BaNbO2N [Pmc21]; r²SCANh; enthalpy of formation: -2.56 eV per atom
LiCrB4 [P6/mmm, No. 191]; DFT-r2SCAN; enthalpy of formation: -0.29 eV per atom